Relaxed structures from a DFT study of an adatom of Ni on the Se face on free-standing monolayer MoSSe (Janus 2H)

They can include metastable forms and reference structures, such as a clean host or a free molecule. Learned potentials proposed many of the starting structures, and made any amorphous part.

A slab (Mo36NiS36Se36, net moment 2 μB), relaxed in HSE06:
109
Lattice="19.289 0 0 -9.6445 16.7047 0 0 0 19" pbc="T T F"
Ni 0.034 0.02 7.165
Se 7.985 15.746 8.546
Se -0.009 1.93 8.556
Se 3.235 1.867 8.592
Se 6.44 1.857 8.624
Se 9.644 1.857 8.632
Se 12.847 1.86 8.626
Se 16.049 1.877 8.595
Se 4.829 4.649 8.624
Se 8.039 4.641 8.633
Se 11.249 4.642 8.635
Se -1.618 4.661 8.621
Se 1.615 4.662 8.616
Se 14.458 4.652 8.628
Se -3.216 7.431 8.634
Se -0.001 7.432 8.631
Se 3.216 7.431 8.63
Se 6.43 7.424 8.632
Se 9.645 7.421 8.635
Se 12.859 7.424 8.636
Se -4.817 10.203 8.634
Se -1.605 10.209 8.636
Se 1.607 10.21 8.634
Se 4.819 10.204 8.63
Se 8.034 10.195 8.626
Se 11.257 10.195 8.628
Se -6.417 12.972 8.62
Se -3.208 12.988 8.63
Se 0.001 12.991 8.634
Se 3.211 12.99 8.627
Se 6.423 12.975 8.616
Se 9.65 12.96 8.595
Se -7.978 15.731 8.556
Se -4.799 15.772 8.616
Se -1.601 15.774 8.63
Se 1.602 15.776 8.63
Se 4.803 15.779 8.615
Mo 0.004 0.002 10.235
Mo 3.227 0.014 10.278
Mo 6.435 0 10.307
Mo 9.645 0 10.315
Mo 12.855 0.002 10.307
Mo 16.065 0.025 10.279
Mo 1.626 2.788 10.278
Mo 4.825 2.786 10.298
Mo 8.038 2.785 10.314
Mo 11.249 2.786 10.315
Mo 14.46 2.789 10.302
Mo 17.655 2.79 10.288
Mo -3.219 5.574 10.312
Mo 0 5.569 10.303
Mo 3.218 5.573 10.307
Mo 6.431 5.568 10.314
Mo 9.643 5.567 10.319
Mo 12.856 5.57 10.318
Mo 8.037 8.348 10.315
Mo 11.252 8.349 10.318
Mo -4.822 8.352 10.32
Mo -1.607 8.354 10.318
Mo 1.608 8.354 10.315
Mo 4.823 8.352 10.315
Mo -6.426 11.129 10.312
Mo -3.213 11.136 10.318
Mo 0.002 11.137 10.318
Mo 3.217 11.137 10.314
Mo 6.429 11.131 10.307
Mo 9.645 11.128 10.302
Mo -4.822 13.92 10.303
Mo -1.606 13.92 10.315
Mo 1.609 13.921 10.314
Mo 4.827 13.923 10.298
Mo 8.055 13.9 10.279
Mo 11.244 13.894 10.288
S 0 1.84 11.767
S 3.212 1.854 11.801
S 6.425 1.857 11.822
S 9.643 1.856 11.831
S 12.86 1.857 11.825
S 16.071 1.855 11.807
S -1.609 4.633 11.817
S 1.609 4.629 11.812
S 4.82 4.635 11.822
S 8.035 4.639 11.832
S 11.25 4.639 11.834
S 14.466 4.638 11.827
S -3.214 7.424 11.834
S 0.002 7.419 11.828
S 3.215 7.423 11.83
S 6.429 7.423 11.831
S 9.643 7.423 11.834
S 12.859 7.424 11.835
S -4.822 10.209 11.834
S -1.606 10.209 11.834
S 1.611 10.21 11.832
S 4.825 10.21 11.829
S 8.038 10.209 11.825
S 11.25 10.209 11.827
S -6.437 12.995 11.817
S -3.219 12.996 11.828
S 0.003 12.995 11.832
S 3.225 12.998 11.824
S 6.444 12.999 11.809
S 9.643 12.99 11.808
S -8.051 15.784 11.767
S -4.831 15.783 11.812
S -1.608 15.778 11.83
S 1.611 15.778 11.829
S 4.835 15.785 11.809
S 8.055 15.787 11.762

A slab (Mo36NiS36Se36, charge +1, net moment 1 μB), relaxed in rev-vdW-DF2:
109
Lattice="19.416 0 0 -9.708 16.8147 0 0 0 19" pbc="T T F"
Ni 0.004 0.002 7.321
Se -0.013 2.002 8.331
Se -7.98 15.803 8.331
Se 7.975 15.815 8.312
Se 3.256 1.879 8.387
Se 6.486 1.87 8.42
Se 9.707 1.869 8.431
Se 12.927 1.874 8.423
Se 16.154 1.888 8.387
Se -1.637 4.702 8.416
Se 1.631 4.704 8.41
Se 4.862 4.682 8.419
Se 8.092 4.672 8.43
Se 11.321 4.674 8.433
Se 14.551 4.686 8.425
Se -3.239 7.483 8.433
Se 0 7.485 8.429
Se 3.239 7.484 8.428
Se 6.472 7.472 8.431
Se 9.709 7.468 8.433
Se 12.944 7.473 8.437
Se -4.847 10.268 8.433
Se -1.616 10.277 8.436
Se 1.618 10.278 8.434
Se 4.85 10.269 8.428
Se 8.087 10.258 8.423
Se 11.334 10.259 8.425
Se -6.454 13.046 8.416
Se 6.46 13.049 8.412
Se 9.712 13.046 8.387
Se -3.226 13.072 8.429
Se 0.002 13.077 8.434
Se 3.231 13.075 8.424
Se -4.819 15.876 8.41
Se -1.608 15.878 8.428
Se 1.61 15.881 8.428
Se 4.822 15.884 8.411
Mo 0.002 0.001 10.04
Mo 3.246 0.01 10.09
Mo 6.48 0.001 10.13
Mo 9.708 0.001 10.14
Mo 12.937 0.006 10.13
Mo 16.179 0.025 10.092
Mo 1.632 2.805 10.09
Mo 4.856 2.804 10.114
Mo 8.09 2.805 10.137
Mo 11.322 2.806 10.139
Mo 14.556 2.807 10.12
Mo 17.769 2.802 10.099
Mo 0.001 5.606 10.124
Mo 3.241 5.611 10.13
Mo 6.474 5.604 10.137
Mo 9.706 5.604 10.143
Mo 12.939 5.605 10.142
Mo 16.172 5.612 10.136
Mo -4.854 8.407 10.146
Mo -1.618 8.408 10.143
Mo 1.62 8.409 10.14
Mo 4.855 8.407 10.14
Mo 8.091 8.402 10.139
Mo 11.323 8.403 10.142
Mo -3.235 11.209 10.143
Mo 0.002 11.211 10.144
Mo 3.24 11.211 10.138
Mo 6.473 11.201 10.13
Mo 9.709 11.203 10.12
Mo 12.947 11.2 10.136
Mo -4.852 14.012 10.124
Mo -1.616 14.014 10.14
Mo 1.622 14.015 10.138
Mo 4.857 14.014 10.121
Mo 8.111 13.999 10.091
Mo 11.312 13.988 10.1
S 0.002 1.84 11.59
S 3.23 1.865 11.634
S 16.177 1.868 11.647
S 1.619 4.658 11.649
S 6.49 13.089 11.647
S 9.707 13.076 11.647
S -8.114 15.897 11.59
S -4.865 15.888 11.65
S 4.872 15.891 11.647
S 8.117 15.896 11.587
S 6.465 1.871 11.663
S 9.706 1.869 11.675
S 12.945 1.871 11.666
S -1.618 4.658 11.653
S 4.852 4.664 11.663
S 8.086 4.669 11.676
S 11.323 4.671 11.678
S 14.56 4.667 11.669
S -3.235 7.473 11.679
S 0.003 7.465 11.67
S 3.237 7.471 11.674
S 6.472 7.471 11.675
S 9.707 7.47 11.678
S 12.941 7.472 11.679
S -4.854 10.277 11.679
S -1.617 10.276 11.678
S 1.623 10.278 11.675
S 4.859 10.278 11.673
S 8.093 10.275 11.666
S 11.322 10.276 11.669
S -6.483 13.084 11.653
S -3.241 13.084 11.67
S 0.005 13.081 11.675
S 3.248 13.085 11.667
S -1.619 15.883 11.674
S 1.622 15.884 11.673

A slab (Mo81NiS81Se81, charge +1, net moment 1 μB), relaxed in r2SCAN+rVV10:
244
Lattice="29.1328 0 0 -14.5664 25.2298 0 0 0 19" pbc="T T F"
Ni 0.025 0.014 7.302
Se 12.845 24.236 8.342
Se 3.259 1.881 8.412
Se 25.863 1.896 8.415
Se -0.02 2.002 8.367
Se -1.642 4.712 8.445
Se 1.633 4.71 8.438
Se 14.573 21.449 8.415
Se -11.307 21.452 8.445
Se 11.317 21.459 8.438
Se -12.843 24.211 8.367
Se -9.671 24.288 8.439
Se 9.676 24.301 8.438
Se 6.494 1.872 8.45
Se 9.721 1.87 8.47
Se 12.951 1.87 8.477
Se 16.181 1.87 8.478
Se 19.411 1.873 8.472
Se 22.634 1.879 8.454
Se 4.868 4.688 8.45
Se 8.102 4.678 8.465
Se 11.334 4.674 8.475
Se 14.566 4.673 8.479
Se 17.797 4.675 8.477
Se 21.028 4.681 8.471
Se 24.258 4.694 8.458
Se -3.246 7.493 8.47
Se -0.002 7.491 8.463
Se 3.243 7.492 8.464
Se 6.48 7.484 8.47
Se 9.715 7.478 8.475
Se 12.949 7.476 8.479
Se 16.182 7.476 8.48
Se 19.416 7.48 8.479
Se 22.651 7.485 8.475
Se -4.859 10.285 8.48
Se -1.621 10.286 8.478
Se 1.619 10.286 8.476
Se 4.858 10.285 8.476
Se 8.094 10.281 8.477
Se 11.33 10.277 8.479
Se 14.566 10.276 8.48
Se 17.802 10.278 8.481
Se 21.037 10.281 8.481
Se -6.474 13.082 8.483
Se -3.237 13.084 8.484
Se 0 13.085 8.483
Se 3.238 13.085 8.481
Se 6.474 13.082 8.48
Se 9.71 13.078 8.478
Se 12.948 13.075 8.478
Se 16.186 13.075 8.479
Se 19.423 13.078 8.482
Se -8.089 15.879 8.481
Se -4.854 15.884 8.484
Se -1.618 15.886 8.484
Se 1.619 15.886 8.483
Se 4.855 15.885 8.48
Se 8.091 15.88 8.476
Se 11.327 15.874 8.472
Se 14.568 15.87 8.471
Se 17.807 15.874 8.476
Se -9.7 18.672 8.47
Se -6.469 18.683 8.478
Se -3.234 18.687 8.483
Se 0.001 18.689 8.483
Se 3.237 18.689 8.48
Se 6.472 18.686 8.473
Se 9.705 18.675 8.463
Se 12.944 18.663 8.454
Se 16.194 18.661 8.458
Se -8.081 21.482 8.464
Se -4.849 21.489 8.476
Se -1.616 21.491 8.481
Se 1.618 21.492 8.48
Se 4.852 21.492 8.473
Se 8.086 21.488 8.458
Se -6.457 24.292 8.464
Se -3.23 24.294 8.476
Se 0 24.295 8.48
Se 3.231 24.296 8.476
Se 6.459 24.297 8.463
Mo 0.004 0.002 10.051
Mo 3.249 0.01 10.097
Mo 6.482 0.003 10.143
Mo 22.652 0.007 10.143
Mo 25.891 0.029 10.098
Mo 1.633 2.809 10.097
Mo 4.858 2.805 10.125
Mo 24.267 2.811 10.133
Mo 27.484 2.81 10.109
Mo -0.002 5.606 10.137
Mo 3.243 5.612 10.143
Mo 11.332 19.614 10.143
Mo 14.568 19.611 10.133
Mo -9.713 22.425 10.138
Mo 9.721 22.432 10.131
Mo 12.971 22.408 10.098
Mo 16.175 22.396 10.109
Mo 9.714 0.002 10.162
Mo 12.949 0.002 10.169
Mo 16.184 0.002 10.169
Mo 19.42 0.003 10.162
Mo 8.096 2.806 10.153
Mo 11.331 2.805 10.166
Mo 14.565 2.805 10.17
Mo 17.8 2.806 10.168
Mo 21.033 2.809 10.158
Mo 6.478 5.608 10.153
Mo 9.713 5.608 10.163
Mo 12.948 5.607 10.169
Mo 16.182 5.608 10.17
Mo 19.416 5.609 10.168
Mo 22.65 5.611 10.161
Mo 25.884 5.616 10.151
Mo -1.621 8.411 10.162
Mo 1.62 8.41 10.159
Mo 4.859 8.412 10.162
Mo 8.095 8.41 10.166
Mo 11.33 8.409 10.169
Mo 14.565 8.409 10.171
Mo 17.8 8.41 10.172
Mo 21.036 8.412 10.17
Mo 24.272 8.413 10.168
Mo -6.477 11.214 10.174
Mo -3.238 11.214 10.172
Mo 0 11.213 10.17
Mo 3.238 11.213 10.169
Mo 6.476 11.213 10.169
Mo 9.712 11.212 10.17
Mo 12.947 11.21 10.171
Mo 16.183 11.21 10.172
Mo 19.42 11.212 10.173
Mo -8.093 14.014 10.174
Mo -4.856 14.016 10.175
Mo -1.618 14.017 10.174
Mo 1.62 14.017 10.173
Mo 4.858 14.017 10.172
Mo 8.094 14.015 10.17
Mo 11.33 14.012 10.168
Mo 14.566 14.01 10.168
Mo 17.803 14.011 10.171
Mo -6.474 16.818 10.172
Mo -3.237 16.82 10.174
Mo 0.001 16.821 10.174
Mo 3.24 16.821 10.172
Mo 6.477 16.821 10.167
Mo 9.713 16.816 10.162
Mo 12.949 16.811 10.158
Mo 16.184 16.81 10.161
Mo 19.422 16.814 10.168
Mo -8.093 19.621 10.162
Mo -4.856 19.624 10.17
Mo -1.618 19.624 10.173
Mo 1.621 19.625 10.172
Mo 4.86 19.626 10.166
Mo 8.098 19.625 10.155
Mo 17.805 19.609 10.151
Mo -6.474 22.428 10.159
Mo -3.236 22.428 10.169
Mo 0.001 22.428 10.172
Mo 3.239 22.429 10.167
Mo 6.478 22.431 10.155
S -0.001 1.845 11.587
S 3.23 1.865 11.633
S 25.893 1.868 11.644
S 1.621 4.656 11.649
S 11.352 21.502 11.645
S 14.564 21.49 11.644
S -12.969 24.306 11.588
S -9.724 24.305 11.649
S 9.731 24.309 11.645
S 12.975 24.311 11.581
S 6.467 1.873 11.664
S 9.708 1.872 11.684
S 12.946 1.871 11.692
S 16.184 1.871 11.693
S 19.421 1.871 11.687
S 22.66 1.873 11.669
S -1.623 4.661 11.655
S 4.855 4.664 11.664
S 8.091 4.671 11.68
S 11.328 4.673 11.69
S 14.564 4.673 11.693
S 17.8 4.673 11.692
S 21.036 4.673 11.687
S 24.272 4.669 11.673
S -3.24 7.474 11.685
S 0 7.464 11.675
S 3.239 7.47 11.679
S 6.475 7.471 11.684
S 9.711 7.474 11.69
S 12.946 7.475 11.694
S 16.182 7.475 11.695
S 19.418 7.475 11.694
S 22.655 7.475 11.69
S -4.857 10.278 11.695
S -1.618 10.274 11.691
S 1.62 10.273 11.689
S 4.857 10.276 11.69
S 8.093 10.276 11.692
S 11.329 10.277 11.694
S 14.565 10.277 11.695
S 17.801 10.277 11.696
S 21.038 10.278 11.696
S -6.475 13.081 11.698
S -3.237 13.081 11.697
S 0.001 13.08 11.696
S 3.239 13.081 11.695
S 6.476 13.081 11.694
S 9.712 13.08 11.693
S 12.947 13.079 11.693
S 16.183 13.079 11.694
S 19.42 13.08 11.696
S -8.094 15.884 11.695
S -4.856 15.886 11.697
S -1.618 15.886 11.697
S 1.621 15.886 11.696
S 4.86 15.887 11.693
S 8.096 15.886 11.69
S 11.331 15.884 11.687
S 14.565 15.881 11.687
S 17.801 15.882 11.69
S -9.714 18.687 11.685
S -6.477 18.691 11.692
S -3.238 18.691 11.696
S 0.002 18.691 11.696
S 3.243 18.692 11.693
S 6.483 18.694 11.686
S 9.718 18.692 11.678
S 12.952 18.688 11.669
S 16.18 18.686 11.673
S -11.341 21.494 11.655
S -8.103 21.498 11.675
S -4.86 21.496 11.689
S -1.619 21.495 11.695
S 1.622 21.495 11.693
S 4.865 21.497 11.686
S 8.111 21.503 11.667
S -6.478 24.3 11.679
S -3.238 24.298 11.69
S 0 24.298 11.694
S 3.24 24.298 11.69
S 6.481 24.3 11.678

A slab (Mo36NiS36Se36), relaxed in rev-vdW-DF2:
109
Lattice="19.416 0 0 -9.708 16.8147 0 0 0 19" pbc="T T F"
Ni 0.001 0.001 7.344
Se -0.001 2.002 8.294
Se -7.975 15.815 8.295
Se 7.976 15.815 8.291
Se 3.255 1.878 8.367
Se 6.486 1.869 8.401
Se 9.71 1.868 8.413
Se 12.933 1.87 8.403
Se 16.164 1.879 8.369
Se -1.632 4.702 8.391
Se 1.632 4.702 8.389
Se 4.862 4.681 8.402
Se 8.093 4.672 8.412
Se 11.324 4.672 8.412
Se 14.555 4.682 8.403
Se -3.238 7.483 8.411
Se 0 7.484 8.408
Se 3.238 7.483 8.41
Se 6.471 7.473 8.412
Se 9.708 7.47 8.411
Se 12.944 7.474 8.412
Se -4.847 10.269 8.409
Se -1.616 10.277 8.415
Se 1.616 10.277 8.415
Se 4.846 10.269 8.41
Se 8.083 10.264 8.401
Se 11.33 10.265 8.401
Se -6.453 13.051 8.388
Se -3.226 13.073 8.407
Se 0.001 13.076 8.415
Se 3.227 13.073 8.408
Se 6.452 13.051 8.389
Se 9.708 13.059 8.366
Se -4.82 15.878 8.389
Se -1.608 15.878 8.41
Se 1.61 15.878 8.411
Se 4.821 15.878 8.391
Mo 0 0 10.007
Mo 3.252 0.011 10.071
Mo 6.48 0 10.11
Mo 9.709 0 10.121
Mo 12.938 0 10.112
Mo 16.167 0.012 10.072
Mo 1.637 2.81 10.071
Mo 4.858 2.803 10.096
Mo 8.092 2.803 10.117
Mo 11.326 2.804 10.118
Mo 14.561 2.804 10.097
Mo 17.781 2.811 10.073
Mo -3.24 5.612 10.112
Mo 0.001 5.606 10.102
Mo 3.24 5.611 10.111
Mo 6.474 5.605 10.117
Mo 9.708 5.605 10.12
Mo 12.942 5.606 10.118
Mo -4.854 8.408 10.121
Mo -1.619 8.409 10.12
Mo 1.618 8.409 10.12
Mo 4.854 8.407 10.121
Mo 8.09 8.406 10.117
Mo 11.325 8.406 10.117
Mo -6.469 11.204 10.11
Mo -3.236 11.209 10.119
Mo 0 11.21 10.124
Mo 3.235 11.209 10.12
Mo 6.468 11.203 10.111
Mo 9.707 11.207 10.095
Mo -4.853 14.011 10.1
Mo -1.617 14.012 10.12
Mo 1.617 14.012 10.12
Mo 4.853 14.012 10.102
Mo 8.093 13.995 10.071
Mo 11.323 13.993 10.071
S 0.002 1.839 11.559
S 3.23 1.864 11.614
S 6.466 1.869 11.642
S 12.951 1.87 11.644
S 16.188 1.865 11.616
S -1.616 4.66 11.631
S 1.618 4.659 11.63
S 4.853 4.664 11.642
S 14.564 4.665 11.644
S 0 7.466 11.649
S 8.094 10.281 11.642
S 11.32 10.281 11.641
S -6.481 13.085 11.63
S -3.243 13.082 11.647
S 3.243 13.082 11.649
S 6.482 13.085 11.63
S 9.708 13.086 11.614
S -8.115 15.895 11.559
S -4.864 15.885 11.629
S 4.866 15.885 11.63
S 8.116 15.895 11.559
S 9.709 1.87 11.653
S 8.09 4.67 11.653
S 11.327 4.671 11.653
S -3.236 7.472 11.654
S 3.236 7.471 11.653
S 6.473 7.472 11.653
S 9.708 7.475 11.652
S 12.942 7.474 11.653
S -4.857 10.278 11.652
S -1.619 10.276 11.656
S 1.619 10.276 11.656
S 4.856 10.277 11.653
S 0 13.079 11.656
S -1.62 15.881 11.653
S 1.62 15.881 11.654

A slab (Mo81NiS81Se81), relaxed in r2SCAN+rVV10:
244
Lattice="29.1328 0 0 -14.5664 25.2298 0 0 0 19" pbc="T T F"
Ni 0.001 0.002 7.378
Se -0.001 1.993 8.299
Se -12.841 24.235 8.299
Se 12.842 24.235 8.296
Se 3.253 1.877 8.37
Se 6.486 1.869 8.398
Se 9.712 1.869 8.407
Se 12.948 1.869 8.407
Se 16.185 1.869 8.407
Se 19.422 1.869 8.407
Se 22.65 1.87 8.4
Se 25.882 1.879 8.372
Se -1.631 4.699 8.392
Se 1.631 4.699 8.391
Se 4.862 4.68 8.399
Se 8.094 4.673 8.406
Se 11.329 4.672 8.407
Se 14.566 4.672 8.407
Se 17.803 4.672 8.407
Se 21.04 4.673 8.406
Se 24.272 4.681 8.4
Se -3.238 7.481 8.407
Se 0 7.482 8.406
Se 3.238 7.481 8.407
Se 6.474 7.475 8.406
Se 9.711 7.476 8.407
Se 12.948 7.476 8.407
Se 16.185 7.476 8.407
Se 19.422 7.476 8.407
Se 22.659 7.476 8.407
Se -4.856 10.279 8.407
Se -1.618 10.279 8.408
Se 1.618 10.279 8.408
Se 4.856 10.279 8.407
Se 8.092 10.279 8.407
Se 11.329 10.279 8.407
Se 14.566 10.279 8.407
Se 17.803 10.279 8.407
Se 21.04 10.279 8.407
Se -6.474 13.082 8.407
Se -3.237 13.082 8.407
Se 0 13.082 8.407
Se 3.237 13.082 8.407
Se 6.474 13.082 8.407
Se 9.711 13.082 8.407
Se 12.948 13.082 8.407
Se 16.185 13.082 8.407
Se 19.422 13.082 8.407
Se -8.092 15.885 8.407
Se -4.856 15.885 8.407
Se -1.619 15.885 8.407
Se 1.619 15.885 8.407
Se 4.856 15.885 8.407
Se 8.092 15.885 8.407
Se 11.329 15.885 8.407
Se 14.566 15.884 8.405
Se 17.803 15.885 8.407
Se -9.707 18.685 8.406
Se -6.474 18.689 8.407
Se -3.237 18.689 8.407
Se 0 18.689 8.407
Se 3.237 18.689 8.407
Se 6.474 18.689 8.407
Se 9.706 18.685 8.406
Se 12.942 18.679 8.398
Se 16.188 18.68 8.398
Se -11.313 21.469 8.39
Se -8.086 21.489 8.404
Se -4.855 21.492 8.408
Se -1.618 21.492 8.407
Se 1.619 21.492 8.407
Se 4.856 21.492 8.407
Se 8.087 21.489 8.405
Se 11.313 21.468 8.39
Se 14.566 21.475 8.369
Se -9.682 24.293 8.39
Se -6.468 24.294 8.406
Se -3.237 24.295 8.407
Se 0 24.295 8.407
Se 3.237 24.295 8.407
Se 6.469 24.294 8.407
Se 9.682 24.293 8.392
Mo 0 0 10.005
Mo 3.251 0.011 10.06
Mo 6.481 0.001 10.092
Mo 9.711 0 10.098
Mo 12.948 0 10.097
Mo 16.185 0 10.097
Mo 19.422 0 10.097
Mo 22.654 0.001 10.094
Mo 25.884 0.012 10.06
Mo 1.637 2.809 10.059
Mo 4.859 2.804 10.078
Mo 8.094 2.804 10.096
Mo 11.329 2.803 10.097
Mo 14.566 2.803 10.097
Mo 17.803 2.803 10.097
Mo 21.04 2.804 10.096
Mo 24.276 2.805 10.08
Mo 27.498 2.81 10.061
Mo -3.241 5.612 10.094
Mo 0.001 5.607 10.086
Mo 3.241 5.611 10.092
Mo 6.476 5.607 10.096
Mo 9.711 5.607 10.097
Mo 12.948 5.607 10.097
Mo 16.185 5.607 10.097
Mo 19.422 5.607 10.097
Mo 22.658 5.607 10.096
Mo -4.856 8.41 10.098
Mo -1.619 8.41 10.099
Mo 1.619 8.41 10.099
Mo 4.856 8.41 10.098
Mo 8.092 8.41 10.097
Mo 11.329 8.41 10.097
Mo 14.566 8.41 10.097
Mo 17.803 8.41 10.097
Mo 21.04 8.41 10.097
Mo -6.474 11.213 10.097
Mo -3.237 11.213 10.097
Mo 0 11.213 10.098
Mo 3.237 11.213 10.097
Mo 6.474 11.213 10.097
Mo 9.711 11.213 10.097
Mo 12.948 11.213 10.097
Mo 16.185 11.213 10.097
Mo 19.422 11.213 10.097
Mo -8.092 14.016 10.097
Mo -4.856 14.016 10.097
Mo -1.618 14.016 10.097
Mo 1.619 14.016 10.097
Mo 4.855 14.016 10.097
Mo 8.092 14.016 10.097
Mo 11.329 14.016 10.097
Mo 14.566 14.016 10.097
Mo 17.803 14.016 10.097
Mo -9.711 16.82 10.097
Mo -6.474 16.82 10.097
Mo -3.237 16.82 10.097
Mo 0 16.82 10.097
Mo 3.237 16.82 10.097
Mo 6.474 16.82 10.097
Mo 9.711 16.82 10.097
Mo 12.948 16.819 10.095
Mo 16.184 16.819 10.095
Mo -11.328 19.618 10.091
Mo -8.093 19.623 10.098
Mo -4.855 19.623 10.097
Mo -1.619 19.623 10.097
Mo 1.618 19.623 10.097
Mo 4.856 19.623 10.097
Mo 8.092 19.623 10.099
Mo 11.327 19.617 10.092
Mo 14.565 19.621 10.077
Mo -9.71 22.426 10.085
Mo -6.474 22.426 10.098
Mo -3.237 22.426 10.097
Mo 0 22.426 10.097
Mo 3.237 22.426 10.097
Mo 6.474 22.427 10.099
Mo 9.711 22.426 10.086
Mo 12.952 22.41 10.059
Mo 16.182 22.409 10.059
S 0.002 1.843 11.542
S -12.971 24.308 11.541
S 12.972 24.308 11.541
S 3.233 1.866 11.59
S 6.47 1.871 11.613
S 9.711 1.87 11.62
S 12.948 1.869 11.62
S 16.185 1.869 11.62
S 19.422 1.869 11.62
S 22.665 1.871 11.614
S 25.901 1.867 11.592
S -1.618 4.663 11.605
S 1.619 4.662 11.605
S 4.856 4.666 11.612
S 8.093 4.672 11.62
S 11.329 4.672 11.62
S 14.566 4.672 11.62
S 17.803 4.672 11.62
S 21.041 4.673 11.62
S 24.278 4.668 11.614
S -3.238 7.475 11.622
S 0 7.47 11.619
S 3.237 7.474 11.621
S 6.475 7.475 11.62
S 9.711 7.476 11.62
S 12.948 7.476 11.62
S 16.185 7.476 11.62
S 19.422 7.476 11.62
S 22.658 7.476 11.62
S -4.856 10.279 11.62
S -1.619 10.279 11.621
S 1.619 10.279 11.621
S 4.856 10.279 11.62
S 8.092 10.279 11.62
S 11.329 10.279 11.62
S 14.566 10.279 11.62
S 17.803 10.279 11.62
S 21.04 10.279 11.62
S -6.474 13.082 11.62
S -3.237 13.082 11.62
S 0 13.082 11.62
S 3.237 13.082 11.62
S 6.474 13.082 11.62
S 9.711 13.082 11.62
S 12.948 13.082 11.62
S 16.185 13.082 11.62
S 19.422 13.082 11.62
S -8.092 15.885 11.62
S -4.856 15.885 11.62
S -1.619 15.885 11.62
S 1.619 15.885 11.62
S 4.856 15.885 11.62
S 8.092 15.885 11.62
S 11.329 15.885 11.62
S 14.566 15.886 11.619
S 17.803 15.885 11.62
S -9.713 18.69 11.621
S -6.474 18.689 11.62
S -3.237 18.689 11.62
S 0 18.689 11.62
S 3.237 18.689 11.62
S 6.474 18.689 11.62
S 9.712 18.689 11.621
S 12.952 18.692 11.612
S 16.179 18.692 11.611
S -11.338 21.497 11.604
S -8.098 21.495 11.618
S -4.855 21.492 11.621
S -1.618 21.492 11.62
S 1.619 21.492 11.62
S 4.856 21.492 11.62
S 8.098 21.495 11.619
S 11.339 21.497 11.604
S 14.566 21.498 11.589
S -9.719 24.3 11.603
S -6.475 24.296 11.621
S -3.237 24.295 11.62
S 0 24.295 11.62
S 3.237 24.295 11.62
S 6.475 24.296 11.622
S 9.721 24.3 11.605
